First-principles data

[r2SCAN+rVV10//rev-vdW-DF2] the reaction W((CH3)3CN)2(N(CH3)2)2* + O* → W((CH3)3CN)2(CH3NCH2)(N(CH3)2)* + OH* on W(110) (remark: the same calculation in rev-vdW-DF2 missed its lab check): energy barrier measured from the isolated adsorbed reactants = 1.69 eV